Calculated properties

r²SCAN run on amorphous In-Ga-Zn oxide (In:Ga:Zn = 4:1:1), O atom (bonded to 1 In, 1 Ga and 1 Zn; to 3 In and 1 Ga without the defect; 2.33 Å from the defect) at an O vacancy with one H 4.1 Å away (charge -1; as H on metal; the missing O was bonded to 3 In and 1 Ga; the metals nearest to the vacant site are In at 1.6 Å, In at 1.7 Å, In at 2.5 Å, In at 3.3 Å and In at 3.4 Å) (remark: such values missed their lab check; a learned potential made the glass; it may ionize in a larger cell; metals trap two of the electrons, and in HSE06 such forms are almost never as stable as charge +1) finished: ¹⁷O NMR quadrupolar coupling parameter C_Q = 2.89 MHz, quadrupole asymmetry parameter η = 0.29